Task: estimate the revTPSS result for the mercury zinc gallium arsenide HgZnGaAs$_2$ (space group P2/m, No. 10).
Answer: calculated band gap 0.00 eV